Simulation summary

Task: estimate the r2SCAN result for La2Rh4Sb3 [Cmce, orthorhombic].
Answer: ΔEf -0.87 eV atom⁻¹